Computed values

We ran PW91 on K2AgBiI6 (Fm-3m) and found that its calculated minimum direct band gap is 1.520 eV. When ordered AlAs0.75Sb0.25 (Cm) ((010) plane strained biaxially by +0.5%) is calculated with GGA-PBEsol, the electron effective mass m* is 0.10 m_e. We ran mBJ on PbZrO3 (lead(II) zirconate) (Amm2) and found that its calculated bandgap energy is 3.73 eV. When ordered ZrGe0.5Si0.5S (P-4m2) is calculated with GGA-PBEsol, the minimum optical phonon frequency ω_min at the Γ point (imaginary modes negative) is 129.6 cm⁻¹. We ran GGA-PBEsol on TaNbO5 (Cmmm) and found that its electron effective mass m* is 0.39 m_e. We ran LDA on Ga2ScB3As6 (P3m1) and found that its ΔEf is 0.04 eV/atom. We ran GGA-PBE on CoCuSn2 (Pmn21) and found that its density of states within about 0.2 eV of the Fermi energy is 0.498 states/eV per atom. We ran GGA-PBE on matlockite-type SrFCl (P4/nmm) (+2.4% biaxial strain in the (001) plane, other dimensions held) and found that its electron effective mass m* is 0.39 m_e.